Q: What does HISS give for Cu substituting for Hf (CuHf) in baddeleyite-type hafnium oxide (spin-polarized, total moment 2 μB at charge state +1 and 1 μB at charge state 0) (remark: the same atoms are lower as another defect; the spin is unsure; such values missed their lab check)?
A: The vertical emission energy if radiative (electron capture at charge +1) is 4.53 eV.